Within RPBE, orthorhombic AlNi<sub>2</sub>Lu<sub>2</sub> (Immm, No. 71) (remark: not checked against measurements) is found to have a ρλ along the a axis at constant λ of 9.18 ×10⁻¹⁶ Ω m², a ρλ along the b axis at constant λ of 26.0 ×10⁻¹⁶ Ω m², a resistivity–mean free path product for transport along c, constant-λ approximation of 13.1 ×10⁻¹⁶ Ω m² and a (ρ₀λ)_avg, average over transport directions, constant mean free path of 13.4 ×10⁻¹⁶ Ω m².